{"compound": "scheelite-type V2ThPbO8", "space_group": "No. 82", "method": "DFT (r2SCAN)", "ΔE vs. competing phases [meV per atom]": 8}
{"compound": "NpGe3", "space_group": "No. 123", "method": "DFT (r2SCAN)", "ΔE vs. competing phases [meV per atom]": 22, "density of states at the Fermi level [per eV per atom]": 0.61}